BaSnNb2O8 (space group C2/m), (100) surface, 13.5 Å film / vdW-DF3-opt2 / EA: 4.66 eV